Mg3Hg (space group P63/mmc)
functional: DFT (r2SCAN)
crystal density: 5.25 g/cc